- butanal adsorbed on dried amorphous SiO2, with strained, exposed Si and 1.4 free OH per nm², coverage 0.69 per nm², reacted: its O on 1 Si, 1 of its C on 1 O, inserted into a surface bond, and in the surface 1 Si-O bond opened: ωB97M-V//r²SCAN+rVV10 (remark: the same calculation in r2SCAN+rVV10 missed its lab check; one small patch, and a learned potential made the glass; the surface is metastable, as it has a lower form; other products may be lower) adsorption energy of the reacted state relative to the gas-phase molecule (negative if exothermic) -2.49 eV
- SiH2Cl2 adsorbate on a bare α-Al2O3(0001) slab, coverage 0.73 per nm², reacted: split into SiH2 (on O) and 2 × Cl (on Al), 2 Si-Cl bonds opened: r²SCAN+rVV10 (remark: not checked against measurements; other products may be lower) adsorption energy of the reacted state relative to the gas-phase molecule (negative if exothermic) -3.14 eV
- hexafluoroacetylacetone (enol) adsorbed on Si(100)-(2×1), with one OH and one H on each dimer, and every OH on the same side of the row, coverage 0.85 per nm², reacted: 1 of its O on 1 Si, 1 of its C on 1 Si, inserted into a surface bond, and in the adsorbate 1 O-H bond opened and 1 O-H bond formed, and in the surface 1 Si-Si bond opened: r²SCAN+rVV10 (remark: not checked against measurements; other products may be lower) adsorption energy of the reacted state relative to the gas-phase molecule (negative if exothermic) -1.58 eV
- H2Se adsorbed on the hydroxylated monoclinic HfO2 (-111) surface (2.3 terminal OH/nm² and 2.3 bridging OH/nm²), coverage 0.76 per nm², reacted: split into SeH (on Hf) and H (on O), 1 Se-H bond opened: r²SCAN+rVV10 (remark: not checked against measurements; other products may be lower) adsorption energy of the reacted state relative to the gas-phase molecule (negative if exothermic) -1.17 eV
- SiHCl3 on the bare nickel (111) surface, coverage 1.20 per nm², reacted: split into SiCl2 (on Ni), H (on Ni) and Cl (on Ni), 1 Si-H and 1 Si-Cl bonds opened: r²SCAN+rVV10 (remark: this method missed its lab check; other products may be lower) adsorption energy of the reacted state relative to the gas-phase molecule (negative if exothermic) -2.86 eV
- C2H4 adsorbed on amorphous Si3N4 with 4.3 NH2 and 4.3 NH per nm², coverage 0.86 per nm², reacted: 1 of its C on 1 Si, 1 of its C on 1 N, inserted into a surface bond, and in the surface 1 Si-N bond opened: ωB97M-V//r²SCAN+rVV10 (remark: not checked against measurements; one small patch, and a learned potential made the glass; the surface is metastable, as it has a lower form; other products may be lower) adsorption energy of the reacted state relative to the gas-phase molecule (negative if exothermic) -0.55 eV
- Si2H6 on clean amorphous InGaZnO4, coverage 0.86 per nm², reacted: split into SiOH3 (with O from the surface, unbound) and SiH3 (on O), 1 Si-Si bond opened: r²SCAN+rVV10 (remark: not checked against measurements; one small patch, and a learned potential made the glass; other products may be lower) adsorption energy of the reacted state relative to the gas-phase molecule (negative if exothermic) -2.55 eV
- adsorption of Ru(acac)3 on bare Mo(110), coverage 0.65 per nm², reacted: split into RuC10H14O4 (on Mo) and C5H7O2 (on Mo), 2 Ru-O bonds opened: vdW-DF2 (remark: the same calculation in r2SCAN+rVV10 missed its lab check; other products may be lower) adsorption energy of the reacted state relative to the gas-phase molecule (negative if exothermic) -4.14 eV
- EtOH adsorbed on bare AlN(10-10), coverage 1.08 per nm², reacted: split into C2H5O (on Al) and H (on N), 1 O-H bond opened: RPBE-D3//r²SCAN+rVV10 (remark: not checked against measurements; other products may be lower) adsorption energy of the reacted state relative to the gas-phase molecule (negative if exothermic) -2.94 eV
- SiMe3Cl adsorbed on hydroxylated wurtzite ZnO(10-10), with 3.0 terminal OH, 3.0 bridging OH and 3.0 H2O per nm², coverage 0.75 per nm², reacted: split into SiC3H10O (with OH from the surface, unbound) and Cl (on Zn), 1 Si-Cl bond opened: r²SCAN+rVV10 (remark: not checked against measurements; other products may be lower) adsorption energy of the reacted state relative to the gas-phase molecule (negative if exothermic) -1.40 eV
- HCl* on m-ZrO2(001) fluorinated with 7.5 bridging F per nm², coverage 0.93 per nm², reacted: split into Cl (on Zr) and H (on O), 1 Cl-H bond opened: HSE06-D3//r²SCAN+rVV10 (remark: not checked against measurements) adsorption energy of the reacted state relative to the gas-phase molecule (negative if exothermic) -1.33 eV
- SiH2I2 on the (0001) face of hydroxylated hexagonal La2O3 with 10.0 OH/nm², coverage 0.83 per nm², reacted: split into SiH2I (on O) and I (on La), 1 I-Si bond opened: r²SCAN+rVV10 (remark: not checked against measurements; one of several forms of this termination; the surface is metastable, as it has a lower form; other products may be lower) adsorption energy of the reacted state relative to the gas-phase molecule (negative if exothermic) -3.26 eV